Computed values

## amorphous In-Ga-Zn oxide (In:Ga:Zn = 4:1:1), O atom (neighbours Ga at 1.85 Å (which has 4 O), In at 2.10 Å (4 O), In at 2.49 Å (6 O)), defect-free, quenched sample 7
HSE06 ΔSCF on r2SCAN geometries results
remark: not checked against measurements; a learned potential made the glass
O 1s chemical shift in binding energy, referenced to the average of all O sites in the defect-free film: 0.15 eV

## amorphous InGaZnO4 bearing 6.9 OH groups per square nanometer, O atom (in C2H7O3Sn; bonded to C and Sn, and to Zn of the surface; accepting an H bond from O) of the adsorbed product of the step O-Sn(OMe)3* + H2O → O-Sn(OH)(OMe)2* + MeOH (earlier: Sn(OMe)4 monomer binds at O-H and loses OMe as MeOH), adsorbed at a surface density of 0.86 × 10¹⁴ per cm²
r2SCAN ΔSCF on r2SCAN+rVV10 geometries results
remark: not checked against measurements; one small patch, and a learned potential made the glass; the surface is metastable, as it has a lower form; the product may have lower forms
core-level O 1s binding-energy shift (relative to O bonded to C and Sn in gaseous Sn(OMe)4): -0.82 eV
initial-state part of the O 1s shift (relative to O bonded to C and Sn in gaseous Sn(OMe)4): 0.31 eV
final-state (screening) part of the O 1s shift (relative to O bonded to C and Sn in gaseous Sn(OMe)4): -1.13 eV

## a-Al2O3 on a-InGaZn4O7, O atom (bonded to 2 Al at 1.79 to 1.80 Å and 1 Zn at 1.92 Å; bonded to the added Zn; 2.4 Å into the amorphous Al2O3 from the interface) at Zn on Al's site (charge -1; 2.1 Å into the amorphous Al2O3 from the interface) in a stack
PBEsol ΔSCF on HSE06 geometries results
remark: atoms' shifts narrowly missed their lab check; one small model of the interface
O 1s chemical shift relative to the same atom in the absence of the defect: -0.91 eV
contribution of initial-state effects to the oxygen 1s XPS shift compared with the same atom without the defect: -0.60 eV
contribution of final-state screening to the oxygen 1s XPS shift compared with the same atom without the defect: -0.31 eV

## Mo(110)–amorphous Al2O3–Mo(110) junction with O added at an areal density of 6.2 nm⁻², O atom (bonded to 3 Al at 1.76 to 2.01 Å; 3.5 Å from the defect's centre; 3.5 Å into the amorphous Al2O3 from the electrode's outer plane) at La on Al's site (2.4 Å into the amorphous Al2O3 from the electrode's outer plane) in a stack
PBEsol ΔSCF on r2SCAN geometries results
remark: atoms' shifts narrowly missed their lab check; one small model of the interface; the stack has a lower, rebuilt form
O 1s chemical shift relative to the same atom in the absence of the defect: -0.37 eV
contribution of initial-state effects to the oxygen 1s XPS shift compared with the same atom without the defect: -0.43 eV
contribution of final-state screening to the oxygen 1s XPS shift compared with the same atom without the defect: 0.06 eV

## TiO2(001) (anatase, hydroxylated, terminal OH at 4.7 nm⁻²), O atom (bonded to C, and to Ti of the surface) of intact adsorbed EtCOOH, adsorbed at a surface density of 0.78 × 10¹⁴ per cm²
HSE06 ΔSCF on r2SCAN+rVV10 geometries results
remark: not checked against measurements; the real surface's full reconstruction is left out
O 1s core-electron binding-energy shift relative to molecular propanoic acid in the gas phase, O bound to C: -0.26 eV

## a-SiO2 on a-InGaZnO4, O atom (bonded to 1 H at 0.99 Å, 1 Si at 1.69 Å and 1 Zn at 2.05 Å; bonded to the added H; 0.2 Å into the amorphous InGaZnO4 from the interface) at an O vacancy with added H and F (charge +2; 0.3 Å into the amorphous InGaZnO4 from the interface) in a stack
r2SCAN ΔSCF on HSE06 geometries results
remark: atoms' shifts narrowly missed their lab check; one small model of the interface; includes a wider rearrangement of the stack
O 1s CLS vs. mean BE inside defect-free a-InGaZnO4: 3.55 eV

## Ga2O3 with an amorphous structure, O atom (neighbours Ga at 1.86 Å (which has 4 O), Ga at 1.88 Å (5 O), Ga at 1.95 Å (5 O)), non-defective cell, melt-quench realization 6
HSE06 ΔSCF on r2SCAN geometries results
remark: not checked against measurements; a learned potential made the glass
O 1s chemical shift in binding energy, referenced to the average of all O sites in the defect-free film: 0.30 eV

## amorphous oxide of In and Zn in the atomic ratio 1:2, O atom (of a hydroxyl; neighbours Zn at 1.99 Å (which has 4 O), Zn at 2.14 Å (5 O), In at 2.39 Å (6 O); H at 0.975 Å; 0.97 Å from the defect) at interstitial H (charge -1; as a hydroxyl; nearest metals Zn at 2.4 Å, In at 2.5 Å, Zn at 2.6 Å, In at 2.7 Å and Zn at 2.7 Å)
r2SCAN ΔSCF results
remark: a learned potential made the glass; it may ionize in a larger cell; metals trap two of the electrons, and in HSE06 such forms are almost never as stable as charge +1; without the cell's charged background, about 0.2 eV higher per unit of positive charge
O 1s chemical shift in binding energy, referenced to the average of all O sites in the defect-free film: 1.43 eV

## amorphous mixed oxide of indium, gallium and zinc in the atomic proportions 1:4:1, O atom (of a hydroxyl; neighbours Ga at 1.84 Å (which has 5 O), Zn at 1.93 Å (4 O); H at 0.993 Å; 0.99 Å from the defect) at interstitial H (charge +1; as a hydroxyl; nearest metals Zn at 2.5 Å, Ga at 2.5 Å, Ga at 2.6 Å, Zn at 2.6 Å and Ga at 2.7 Å)
HSE06 ΔSCF on r2SCAN geometries results
remark: a learned potential made the glass; without the cell's charged background, about 0.2 eV higher per unit of positive charge
O 1s chemical shift in binding energy, referenced to the average of all O sites in the defect-free film: 0.77 eV

## amorphous oxide of In and Ga in the atomic ratio 3:1, O atom (neighbours Ga at 1.92 Å (which has 4 O), Ga at 2.00 Å (5 O), In at 2.32 Å (6 O), In at 2.34 Å (6 O); 2.5 Å from the defect) at an O vacancy (charge +2; the missing O was bonded to 3 In and 1 Ga; nearest metals In at 2.0 Å, In at 2.0 Å, Ga at 2.2 Å, In at 2.6 Å and Ga at 3.7 Å)
LAK ΔSCF on r2SCAN geometries results
remark: not checked against measurements; a learned potential made the glass; without the cell's charged background, about 0.2 eV higher per unit of positive charge
O 1s chemical shift in binding energy, referenced to the average of all O sites in the defect-free film: 0.56 eV

## SiO2 on the polar faces of GaN, O atom (bonded to 1 Si at 1.66 Å and 2 Ga at 1.93 to 2.02 Å; 2.9 Å from the defect's centre; 0.6 Å into the amorphous SiO2 from the interface at the Ga face (0001) of GaN) at an N vacancy with added F (charge +2; 1.4 Å into the GaN from the interface at the Ga face (0001) of GaN) in a stack
PBEsol ΔSCF on HSE06 geometries results
remark: atoms' shifts narrowly missed their lab check; one small model of the interface
O 1s chemical shift relative to the same atom in the absence of the defect: 1.30 eV
contribution of initial-state effects to the oxygen 1s XPS shift compared with the same atom without the defect: 1.36 eV
contribution of final-state screening to the oxygen 1s XPS shift compared with the same atom without the defect: -0.06 eV

## SiO2(101) (α-cristobalite, single SiOH: 4.9 nm⁻²), O atom (in C3H8O2V; bonded to C and V; accepting an H bond from O) of the adsorbed product of the step O-VO(OiPr)2* → O-VHO(OiPr)* + Me2C=O (earlier: VO(OiPr)3 binds at O-H and loses OiPr as iPrOH), adsorbed at a surface density of 0.61 × 10¹⁴ per cm²
r2SCAN ΔSCF on r2SCAN+rVV10 geometries results
remark: not checked against measurements; the product may have lower forms
core-level O 1s binding-energy shift (relative to O bonded to C and V in gaseous VO(OiPr)3): 0.91 eV
initial-state part of the O 1s shift (relative to O bonded to C and V in gaseous VO(OiPr)3): 1.48 eV
final-state (screening) part of the O 1s shift (relative to O bonded to C and V in gaseous VO(OiPr)3): -0.57 eV

## zircon-type ZrSiO4, vacancy–H defect pair (V_Zr–H_i), charge -1, atom: O with 1 H at 0.98 Å, 1 Si at 1.64 Å and 1 Zr at 2.31 Å, 1.0 Å from the defect
r2SCAN ΔSCF results
remark: such values missed their lab check
EB(O 1s) − EB(O 1s, perfect crystal): 1.34 eV
initial-state O 1s binding-energy shift with respect to the pristine crystal: 0.63 eV
final-state contribution to the O 1s core-level shift relative to the perfect crystal: 0.71 eV

## amorphous HfO2 on single-layer WS2, O atom (bonded to 3 Hf at 2.04 to 2.23 Å; 4.4 Å from the defect's centre; 6.6 Å into the amorphous HfO2 from the interface) at an O vacancy (charge +2; 5.2 Å into the amorphous HfO2 from the interface) in a stack
PBEsol ΔSCF on HSE06+D3(BJ) geometries results
remark: atoms' shifts narrowly missed their lab check; one small model of the interface; includes a wider rearrangement of the stack
O 1s CLS vs. mean BE inside defect-free a-HfO2: 0.25 eV
oxygen 1s chemical shift excluding final-state screening, referred to the average photoemission line inside the amorphous HfO2 film without the defect: 0.29 eV
core-hole relaxation contribution to the O 1s chemical shift vs. the defect-free a-HfO2 interior average: -0.04 eV

## amorphous oxide of In and Zn in the atomic ratio 1:3, O atom (neighbours In at 2.06 Å (which has 6 O), In at 2.07 Å (6 O), In at 2.08 Å (6 O); 3.86 Å from the defect) at an O vacancy holding one H (charge -1; as H on metal; the missing O was bonded to 1 In and 3 Zn; nearest metals Zn at 1.9 Å, Zn at 2.1 Å, Zn at 2.1 Å, In at 2.2 Å and Zn at 3.1 Å)
HSE06 ΔSCF on r2SCAN geometries results
remark: not checked against measurements; a learned potential made the glass; it may ionize in a larger cell; metals trap two of the electrons, and in HSE06 such forms are almost never as stable as charge +1; without the cell's charged background, about 0.2 eV higher per unit of positive charge
O 1s chemical shift in binding energy, referenced to the average of all O sites in the defect-free film: -0.51 eV

## amorphous mixed oxide of indium, gallium and zinc in the atomic proportions 2:1:3, O atom (neighbours Zn at 1.98 Å (which has 4 O), Ga at 2.05 Å (4 O), In at 2.12 Å (6 O), Zn at 2.13 Å (5 O); 2.41 Å from the defect) at interstitial H (charge -1; as H on metal; nearest metals Ga at 1.6 Å, In at 1.9 Å, Zn at 2.7 Å, Zn at 3.0 Å and Ga at 3.2 Å)
HSE06 ΔSCF on r2SCAN geometries results
remark: not checked against measurements; a learned potential made the glass; usually not the lowest form at this charge; without the cell's charged background, about 0.2 eV higher per unit of positive charge
O 1s chemical shift in binding energy, referenced to the average of all O sites in the defect-free film: -0.82 eV